DFT results

Within r2SCAN, P on the Si site at the (110) twin boundary in MnP-type NiSi (1.47 solute atoms per nm²) is found to have a minimum P-Ni distance of 2.23 Å, a minimum P-Si distance of 2.58 Å, a net atomic charge of the P solute from Bader analysis of -0.42 e and an extra boundary-normal displacement of the grains compared with the clean boundary (positive = expansion) of 0.00 Å. P occupying Ni sites at a symmetric tilt boundary in CsCl-type NiAl (Σ = 5, boundary plane (310), tilt axis [001]) (1.29 solute atoms per nm²) was studied in r2SCAN, where its minimum P-Ni distance equals 2.14 Å, its minimum P-Al distance equals 2.34 Å and its extra boundary-normal displacement of the grains compared with the clean boundary (positive = expansion) equals 0.09 Å.